Task: estimate the r2SCAN+rVV10 result for CdAs2 [I4122].
Answer: κ_lat of a polycrystal with 50 nm grains normalised to the single-crystal value (vdW-corrected r2SCAN, T = 300 K) 50 %